Formula & Symmetry & Functional & Electron density of states mass [m_e] & Effective density of conduction states at 300 K [per cm³] & Distance to the next conduction band [eV] & Hole mass [m_e] & Hole density of states mass [m_e] & Effective density of valence states at 300 K [per cm³] \\
\hline
rhombohedral Ba3W2O9 & R-3m, no. 166 & DFT (r2SCAN) & 1.1 & 2.9e+19 & 0.26 & 4.2 & 13 & 1.1e+21 \\